Simulation summary

HISS gives an N vacancy near the interface of Si3N4 on the polar faces of GaN (1.4 Å into the GaN from interface 1, the Ga face, (0001), of GaN against Si3N4) (remark: one site in one model; a lower state of another sort isn't counted; the same calculation in HSE06 missed its lab check) an E_t − E_v (0/-1), GaN of 3.72 eV. HISS gives a Ga vacancy near the interface between SiO₂ and GaN(1-100) (6.2 Å from the interface 2 plane, in GaN, coordinated to 4 N) (remark: one site in one model; the defect moves or rebonds away from this site; the same calculation in HSE06 missed its lab check) an E_t − E_v (+3/+2), GaN of 1.06 eV and an E_t − E_v (+2/0), GaN of 1.05 eV. r2SCAN meta-GGA gives interstitial H in the near-interface region of the HfO₂/GaN(0001) system (1.3 Å from interface 1 into the amorphous HfO₂ layer, Ga-polar GaN(0001) in contact with a-HfO₂, +1 charge state bonded to 1 O, -1 charge state bonded to 2 Hf) (remark: one site in one model; a metastable level in HSE06; includes a wider rearrangement of the stack; the H stays a proton, with its electrons on the stack's own atoms; not converged with the cell's size; the same calculation in HSE06 missed its lab check) an E_t − E_v (0/-1), GaN of 1.38 eV. r2SCAN meta-GGA gives an O vacancy with added H near the Al₂O₃/GaN(0001) interface (2.7 Å from the Ga-face GaN (0001) interface (interface 1) into the amorphous Al₂O₃) (remark: one site in one model; one charge is only metastable; includes a wider rearrangement of the stack; the same calculation in HSE06 missed its lab check) an E_t − E_v (+1/-1), GaN of 3.00 eV and an E_t − E_v (0/-1), GaN of 2.48 eV.